Calculated properties

Mg-doped GaP (F-43m, 3.9×10²⁰ cm⁻³, 1.56% of Ga sites substituted), periodic array of neutral dopants, at the undoped r2SCAN lattice, no spin-orbit coupling | TASK on r2SCAN geometries (remark: not checked against measurements) | L-valley energy relative to the conduction band minimum in the undoped host: 0.232 eV | shift of the L-point conduction band valley relative to E_C after doping: -0.002 eV | position of the Γ conduction-band minimum relative to E_c before doping: 0.797 eV | change in Γ-valley energy upon doping, measured from the conduction band edge: -0.025 eV